Simulation summary

Compound, Space group, Functional, Remark, Energy relative to the composition-weighted average of Ta2Se and Ta2S in their P4/nmm forms [meV/atom]
Ta8Se3S, "I4mm, No. 107", MACE-MPA-0 (machine-learned potential), doubtful: it includes the strain energy of another functional's geometry, 2.798